Computed values

We ran r2SCAN meta-GGA on Sc4GeSiC [Cmcm] and found that its permittivity at 633 nm (ε1) is 7.5 and its permittivity at 633 nm (ε2) is 19.